Computed values

ZrCo2Sb2 (I4/mmm) | HSE06 (remark: without LO-TO splitting) | ω_max(Γ): 293 cm⁻¹
In3AlAs2Sb2 (Cmm2), +0.5% uniaxial strain along [010] | CAM-B3LYP | calculated minimum direct band gap: 2.755 eV